{"formula": "delta3-molybdenum mononitride", "case": "point defect Ag(Mo) (site 1 of 2), 1 in 16", "xc": "WC", "density of states within about 0.4 eV of the Fermi energy [states/eV per atom]": 0.418}
{"formula": "Fe2Co(10-10) slab", "sg": "P-3m1", "case": "13.7 Å film", "xc": "DFT-HSE06", "density of states within about 0.2 eV of the Fermi energy [states/eV per atom]": 0.221, "degree of spin polarisation around EF [%]": -26.28, "max. atomic spin moment ms [μB]": 3.262}
{"formula": "Zr2CoGa(010) slab", "sg": "P2_1/m", "case": "5.6 Å film", "xc": "DFT-HSE06", "density of states within about 0.2 eV of the Fermi energy [states/eV per atom]": 0.720}
{"formula": "Y6ZnTe3S2", "sg": "C2/m", "case": "P substituting for Te (site 1 of 2), 1 in 9", "xc": "DFT-PBEsol", "density of states within about 0.4 eV of the Fermi energy [states/eV per atom]": 0.442}
{"formula": "Sc2RuGeSi(010) slab", "sg": "C2/m", "case": "4.0 Å film", "xc": "DFT-HSE06", "WF [eV]": 3.97}
{"formula": "Ba2YO3F(100) slab", "sg": "P4/nmm", "case": "6.5 Å film", "xc": "DFT-r2SCAN", "ionization energy [eV]": 3.62}
{"formula": "VWSn", "sg": "I4/mmm", "xc": "vdW-DF3-opt1", "calculated band-gap energy [eV]": 0.00}
{"formula": "Ag2HgSiSe3Te", "sg": "Cm", "case": "(010) surface, 8.3 Å film", "xc": "DFT-HSE06", "EA [eV]": 4.12}